Simulation summary

## amorphous Si3N4 with 4.3 NH2 and 4.3 NH per nm², carrying the product of Ru(chd)(CO)3 → Ru(chd)(CO)2* + CO, reaction Ru(chd)(CO)2* + H2 → Ru(chd)(CO)(H2)* + CO (with the co-reactant's H-H bond parted), 1.16 nm² surface unit cell, gas-phase pressure of 10 Pa
transition-state theory on rev-vdW-DF2//r2SCAN+rVV10 results
remark: not checked against measurements; a lower path may exist; its edge-sharing tetrahedra may be unusually reactive; one patch of a glass that a learned potential made; the slab has a lower form; with estimated vibrations
log10(net TOF / s⁻¹) at 150 °C, without competing reactions: -16.1
log10(net TOF / s⁻¹) at 250 °C, without competing reactions: -12.3
log10(net TOF / s⁻¹) at 350 °C, without competing reactions: -9.7
log10(net TOF / s⁻¹) at 450 °C, without competing reactions: -7.8

## SiO2 (amorphous, Si-CH3 surface density 4.1/nm²), reaction MoCl5 → MoCl4* + Cl* (opening one of the surface's Si-O bonds), 1.45 nm² surface unit cell, gas-phase pressure of 10 Pa
transition-state theory on r2SCAN+rVV10 results
remark: this method missed its lab check on sticking probabilities; may include the release of crowding strain; one patch of a glass that a learned potential made; the product can fall back, so it assumes a further step that takes 1 s; the slab may have a lower form; with estimated vibrations
log10(net TOF / s⁻¹) at 150 °C, without competing reactions: -27.5
log10(net TOF / s⁻¹) at 250 °C, without competing reactions: -24.6
log10(net TOF / s⁻¹) at 350 °C, without competing reactions: -22.7
log10(net TOF / s⁻¹) at 450 °C, without competing reactions: -21.2

## clean Co(0001), reaction AlMe2(OiPr) → AlCH3* + CH3* + C3H7O* (in which further bonds part too; AlMe2(OiPr) = isopropoxodimethylaluminium), 0.84 nm² surface unit cell, gas-phase pressure of 10 Pa
transition-state theory on r2SCAN+rVV10 results
remark: this method missed its lab check on sticking probabilities; a higher saddle may lie on the way; a lower path may exist; other bonds change too; the product can fall back, so it assumes a further step that takes 1 s; with estimated vibrations
log10(net TOF / s⁻¹) at 150 °C, without competing reactions: 2.2
log10(net TOF / s⁻¹) at 250 °C, without competing reactions: 1.6
log10(net TOF / s⁻¹) at 350 °C, without competing reactions: 1.1
log10(net TOF / s⁻¹) at 450 °C, without competing reactions: -0.5

## bare TiN(100), reaction [C2H5O]* + MoCl5 → Cl* + [C2H5O]MoCl4 at a full inhibitor layer of ethanol (bound by EtOH → C2H5O* + ½ H2; 6.7 per nm²), 1.78 nm² cell, gas at 10 Pa
transition-state theory on r2SCAN+rVV10 results
remark: not checked against measurements; each molecule is taken to wait as the bound ion; from a constrained structure, not a true saddle; the adsorbed precursor is ionized, so this holds only at about one per cell; the separated products may be too high; with estimated vibrations
log10(net TOF / s⁻¹) at 250 °C, without competing reactions: -5.2
log10(net TOF / s⁻¹) at 400 °C, without competing reactions: -3.6
log10(net TOF / s⁻¹) at 550 °C, without competing reactions: -3.3

## bare Ru(0001), reaction BuCHCH2 → C6H11* + H* (by C-H scission; BuCHCH2 = 1-hexene), 1.01 nm² cell, gas at 10 Pa
transition-state theory on optB88-vdW//r2SCAN+rVV10 results
remark: r2SCAN+rVV10 missed its lab check on sticking probabilities; assumes that the H is carried off
log10(net TOF / s⁻¹) at 150 °C, without competing reactions: 4.4
log10(net TOF / s⁻¹) at 250 °C, without competing reactions: 4.4
log10(net TOF / s⁻¹) at 350 °C, without competing reactions: 4.4
log10(net TOF / s⁻¹) at 450 °C, without competing reactions: 4.3

## amorphous HfO2 with 6.7 OH per nm², reaction Hf(NMe2)4 → HfC8H24N4(H)* (in which the surface's O-H bond parts, with what it took from the surface in brackets; Hf(NMe2)4 = tetrakis(dimethylamido)hafnium) at a full inhibitor layer of hexanethiol (bound by HexSH + OH* → C6H13S* + H2O; 4.2 per nm²), 1.19 nm² cell, gas at 10 Pa
transition-state theory on HSE06-D3(BJ)//r2SCAN+rVV10 results
remark: not checked against measurements; one patch of a glass that a learned potential made; other bonds change too; the product can fall back, so it assumes a further step that takes 1 s; with estimated vibrations
log10(net TOF / s⁻¹) at 150 °C, without competing reactions: -21.9
log10(net TOF / s⁻¹) at 250 °C, without competing reactions: -20.0
log10(net TOF / s⁻¹) at 350 °C, without competing reactions: -20.1

## clean Cu(111), reaction [C2H5S]* + Ru(tmm)(CO)3 → [C2H5S]Ru(tmm)(CO)2* + CO (Ru(tmm)(CO)3 = tricarbonyl(trimethylenemethane)ruthenium) at a full inhibitor layer of ethanethiol (bound by EtSH → C2H5S* + ½ H2; 6.1 per nm²), less one molecule per cell,, 1.48 nm² surface unit cell, gas-phase pressure of 10 Pa
transition-state theory on rev-vdW-DF2//r2SCAN+rVV10 results
remark: not checked against measurements; from a constrained structure, not a true saddle; with estimated vibrations
log10(net TOF / s⁻¹) at 150 °C, without competing reactions: -20.9
log10(net TOF / s⁻¹) at 250 °C, without competing reactions: -17.0
log10(net TOF / s⁻¹) at 350 °C, without competing reactions: -14.4

## amorphous Al2O3 with 7.2 OH per nm², reaction [C6H5S]* + MoO2Cl2 → Cl* + [C6H5S]MoO2Cl at a full inhibitor layer of benzenethiol (bound by PhSH + OH* → C6H5S* + H2O; 2.7 per nm²), less one molecule per cell,, 1.11 nm² cell, gas at 10 Pa
transition-state theory on rev-vdW-DF2//r2SCAN+rVV10 results
remark: not checked against measurements; from a constrained structure, not a true saddle; one patch of a glass that a learned potential made; the slab has a lower form; the true top may be higher; with estimated vibrations
log10(net TOF / s⁻¹) at 250 °C, without competing reactions: 3.6
log10(net TOF / s⁻¹) at 400 °C, without competing reactions: 2.8
log10(net TOF / s⁻¹) at 550 °C, without competing reactions: 2.3

## amorphous Ta2O5 with 4.7 OH per nm², reaction O-H* + MoOF4 → O-MoF4(OH)*, 1.27 nm² cell, gas at 10 Pa
transition-state theory on optB88-vdW//r2SCAN+rVV10 results
remark: r2SCAN+rVV10 missed its lab check on sticking probabilities; a lower path may exist; a proton moves first, over the path's highest saddle; includes a surface proton's move; one patch of a glass that a learned potential made; other bonds change too; the product can fall back, so it assumes a further step that takes 1 s; the slab has a lower form
log10(net TOF / s⁻¹) at 150 °C, without competing reactions: -1.2
log10(net TOF / s⁻¹) at 250 °C, without competing reactions: -0.9
log10(net TOF / s⁻¹) at 350 °C, without competing reactions: -1.6
log10(net TOF / s⁻¹) at 450 °C, without competing reactions: -3.2

## hydroxylated m-ZrO2(-111) with 4.5 bridging OH/nm², reaction O-H* + MoCl5 → O-MoCl4* + HCl at a full inhibitor layer of trimethoxy(propyl)silane (bound by Si(nPr)(OMe)3 + H* → SiC5H13O2* + CH4O; 2.3 per nm²), 1.33 nm² surface unit cell, gas-phase pressure of 10 Pa
transition-state theory on r2SCAN+rVV10 results
remark: not checked against measurements; a higher saddle may lie on the way; a product has no bond to the surface, and might desorb; a surface atom is drawn up, over an unknown barrier; from a constrained structure, not a true saddle; other bonds change too; with estimated vibrations
log10(net TOF / s⁻¹) at 250 °C, without competing reactions: -23.8
log10(net TOF / s⁻¹) at 400 °C, without competing reactions: -18.6
log10(net TOF / s⁻¹) at 550 °C, without competing reactions: -15.2

## W native oxide, modeled as a-WO3 with 4.1 OH/nm², reaction O-H* + Ru(tmm)(CO)3 → O-Ru(CO)3(tmm·H)* (Ru(tmm)(CO)3 = tricarbonyl(trimethylenemethane)ruthenium) at a full inhibitor layer of (dimethylamino)trimethylsilane (bound by SiMe3(NMe2) + H* → SiC3H9* + C2H7N; 2.7 per nm²), 1.46 nm² surface unit cell, gas-phase pressure of 10 Pa
transition-state theory on r2SCAN+rVV10 results
remark: not checked against measurements; a higher saddle may lie on the way; one patch of a glass that a learned potential made; the product can fall back, so it assumes a further step that takes 1 s; with estimated vibrations
log10(net TOF / s⁻¹) at 150 °C, without competing reactions: -40.8
log10(net TOF / s⁻¹) at 250 °C, without competing reactions: -35.7
log10(net TOF / s⁻¹) at 350 °C, without competing reactions: -32.2

## bare Mo(110), reaction [C5H13O2Si]* + Mo(NtBu)2(NMe2)2 → NMe2* + [C5H13O2Si]Mo(NtBu)2(NMe2)* (Mo(NtBu)2(NMe2)2 = bis(tert-butylimido)bis(dimethylamido)molybdenum) at a full inhibitor layer of trimethoxy(propyl)silane (bound by Si(nPr)(OMe)3 → SiC5H13O2* + CH2O* + ½ H2; 2.0 per nm²), 1.54 nm² cell, gas at 10 Pa
transition-state theory on rev-vdW-DF2//r2SCAN+rVV10 results
remark: not checked against measurements; from a constrained structure, not a true saddle; the product can fall back, so it assumes a further step that takes 1 s; with estimated vibrations
log10(net TOF / s⁻¹) at 150 °C, without competing reactions: -37.6
log10(net TOF / s⁻¹) at 250 °C, without competing reactions: -34.2
log10(net TOF / s⁻¹) at 350 °C, without competing reactions: -31.8

## clean W(110), reaction Mo(C6H6)2 → C12H11Mo* + H* (by C-H scission) at a full inhibitor layer of (dimethylamino)trimethylsilane (bound by SiMe3(NMe2) → SiC5H14N* + ½ H2; 2.0 per nm²), 1.48 nm² surface unit cell, gas-phase pressure of 10 Pa
transition-state theory on r2SCAN+rVV10 results
remark: not checked against measurements; a structure isn't fully relaxed; no path to this product was searched; the inhibitors move aside, over an unknown barrier; with estimated vibrations
log10(net TOF / s⁻¹) at 150 °C, without competing reactions: -10.0
log10(net TOF / s⁻¹) at 250 °C, without competing reactions: -8.2
log10(net TOF / s⁻¹) at 350 °C, without competing reactions: -7.0